When Ti vacancy in Ti3GeO8 (space group C222) (site 4k at 0.25 0.25 0.75) is calculated with HSE, the transition level ε(0/+) measured from the VBM is 1.35 eV, the transition level ε(0/+) measured down from the CBM is 2.61 eV, the transition level ε(4−/0) measured from the VBM is 1.90 eV and the transition level ε(4−/0) measured down from the CBM is 2.06 eV.
We ran HSE on a Li-for-Mg substitution in rhombohedral magnesium orthotellurate (Mg₃TeO₆) (space group R3̄) and found that its transition level ε(−/0) measured from the VBM is 1.04 eV and its transition level ε(−/0) measured down from the CBM is 4.06 eV.
When a Mn-for-Zn substitution in monoclinic Sr₂ZnSbP (space group P2₁/m) is calculated with r2SCAN+rVV10 with HSE06 band edges, the transition level ε(−/0) measured from the VBM is 0.96 eV and the transition level ε(−/0) measured down from the CBM is 0.03 eV.
We ran HSE on a Si-for-B substitution in huntite-type neodymium gallium borate (atomic position 9e: 0.44, 0, 0.5) (remark: 4f levels left out) and found that its transition level ε(−/+) measured from the VBM is 4.95 eV and its transition level ε(−/+) measured down from the CBM is 1.69 eV.